First-principles data

| Crystal | Functional | Remark | Result |
|---|---|---|---|
| monoclinic MgWO4(110)/tetragonal SrO2(001) interface | r2SCAN+rVV10 with HSE06 band edges | - | valence offset (film less substrate) -2.15 eV; conduction offset (film less substrate) -2.04 eV |
| AgTa0.5Nb0.5O3/LaAl0.75Sc0.25O3 heterojunction, coherently strained to (001)-oriented LaGaO3 | a dielectric-dependent hybrid + spin-orbit coupling | this method failed a lab check: barrier for electrons | electron barrier from the first layer into the second 2.714 eV |
| cubic YNiBi(110)/fluorite ThO2(110) interface | r2SCAN+rVV10 with HSE06 band edges | - | valence offset (film less substrate) 4.26 eV; conduction offset (film less substrate) -1.55 eV |
| cubic CaS(100)/rhombohedral SmSI(0001) interface | r2SCAN+rVV10 with HSE06 band edges | 4f levels left out | valence offset (film less substrate) 1.39 eV; conduction offset (film less substrate) 1.61 eV |
| AlGaAs2(110) with a VPd2 overlayer | r2SCAN with HSE06 band edges | this method failed its lab check | electron barrier 0.93 eV; hole barrier 0.81 eV |
| HfS2 on WSTe | r2SCAN+rVV10 | unreliable, as it has next to no gap | binding energy 16.78 meV/Å²; spacing 3.625 Å; interface dipole 0.638 eV |
| a-La0.8Mg0.2O1.4/GaN gate stack | dielectric-dependent PBE0 | a learned potential made the glass | calculated insulator gap 5.192 eV |
| c-BN(110) with a TaSi2 overlayer | r²SCAN | - | interface energy 3.94 J/m² |
| cubic CdSe(110)/tetragonal AlInAs2(112) [zincblende (110)] interface, lattice match 2 | HSE | not checked against measurements | valence offset (film less substrate) -0.83 eV; conduction offset (film less substrate) -0.86 eV |
| Si0.75Ge0.25/Si0.9375Ge0.0625 heterojunction, coherently strained to (001)-oriented Si0.75Ge0.25 | HSE06 + spin-orbit coupling | - | electron barrier from the first layer into the second -0.156 eV; hole barrier from the first layer into the second 0.113 eV; calculated first layer's gap 1.020 eV; calculated second layer's gap 0.978 eV |
| Au(111)/ZrO2(100) (polar orthorhombic hafnia structure) | r2SCAN+rVV10 | - | spacing 2.30 Å |
| tetragonal PrOCl(001)/rhombohedral NaYS2(10-14) junction | r2SCAN+rVV10 | - | work of separation 0.66 J/m²; shortest distance across 2.68 Å; interface dipole 0.55 eV |
| Ag(111)/Ga2O3(010) (β-gallia structure) | r2SCAN+rVV10 with HSE06 band edges | - | electron barrier 1.49 eV |
| Cu(111)/MoO2(−101) (tugarinovite type) | r2SCAN+rVV10 | - | work of separation 1.24 J/m²; work of adhesion (at most twice the metal's surface energy) 1.24 J/m²; contact angle 109 degrees; spacing 1.53 Å |
| hexagonal SrAg5(0001)/rhombohedral B6P(0001) | r2SCAN+rVV10 with HSE06 band edges | this method failed a lab check: a barrier's change between two metals on one substrate | electron barrier 1.53 eV; hole barrier 1.67 eV |
| Si(111) with a C49-TiSi2 overlayer, with S segregation | r²SCAN | - | interface energy 1.02 J/m² |
| Pm-3m HoHg(110) on P42/mmc PtS(101) | r2SCAN+rVV10 | - | shortest distance across 2.58 Å; interface dipole -1.15 eV |
| cubic Y2Ti2O7(110)/1:2 ordered perovskite Ba3MgNb2O9(11-20) junction | r2SCAN+rVV10 | - | work of separation 1.16 J/m²; shortest distance across 1.99 Å; interface dipole -0.26 eV |
| P63/mmc NiAs(10-10) on Fddd RuGa2(111) | r2SCAN+rVV10 | this method failed a lab check: work of separation | work of separation 2.23 J/m² |
| C15 LuIr2(100)/tetragonal Sr2TiO4(001) | r2SCAN+rVV10 with HSE06 band edges | this method failed a lab check: a barrier's change between two metals on one substrate | electron barrier 0.17 eV; hole barrier 3.36 eV |
| Al0.625Ga0.375As/GaAs0.8125P0.1875 heterojunction, coherently strained to (001)-oriented GaAs | HSE06 + spin-orbit coupling | - | electron barrier from the first layer into the second -0.192 eV; hole barrier from the first layer into the second -0.303 eV; calculated first layer's gap 1.955 eV; calculated second layer's gap 1.459 eV |
| cubic YSe(100)/trigonal Te(10-10) | r2SCAN+rVV10 with HSE06 band edges | this method failed a lab check: a barrier's change between two metals on one substrate | electron barrier 0.23 eV; hole barrier 0.18 eV |
| cubic TiRu(110)/perovskite SrBiO3(10-1) junction | r2SCAN+rVV10 | this method failed a lab check: work of separation | work of separation 4.09 J/m² |
| F-43m SiC(100) on Pm-3m Ca3PN(100) | r2SCAN+rVV10 | - | work of separation 2.83 J/m²; shortest distance across 1.64 Å; interface dipole 3.18 eV |
| P6/mmm VB2(10-11) on Pm-3m MgAu(111) | r2SCAN+rVV10 | - | work of separation 2.00 J/m²; shortest distance across 2.22 Å; contact potential 0.33 eV |
| orthorhombic Cr3C2(001)/monoclinic Li3TaO4(001) | r2SCAN+rVV10 with HSE06 band edges | this method failed a lab check: a barrier's change between two metals on one substrate | electron barrier 1.57 eV; hole barrier 4.59 eV |
| monoclinic Al2O3(100)/monoclinic La2Si2O7(001) interface | r2SCAN+rVV10 with HSE06 band edges | - | valence offset (film less substrate) 0.33 eV; conduction offset (film less substrate) 0.02 eV |
| Au(111)/ScN(001) (rock salt type) | r2SCAN+rVV10 | - | spacing 2.75 Å |
| β-Ga2O3(100) with a RhGe overlayer | r²SCAN | - | interface energy 1.98 J/m² |
| In0.9375Ga0.0625As/AlAs0.0625Sb0.9375 heterojunction, coherently strained to (001)-oriented GaSb | HSE06 + spin-orbit coupling | - | electron barrier from the first layer into the second 1.407 eV; hole barrier from the first layer into the second -0.146 eV; calculated first layer's gap 0.241 eV; calculated second layer's gap 1.502 eV |
| hexagonal Ti3Se4(11-20)/orthorhombic BaGeO3(001) junction | r2SCAN+rVV10 | - | shortest distance across 1.95 Å; interface dipole 2.18 eV |
| cubic FeNi3(100)/cubic LiCl(100) | r2SCAN+rVV10 with HSE06 band edges | this method failed a lab check: a barrier's change between two metals on one substrate | electron barrier 3.49 eV; hole barrier 4.40 eV |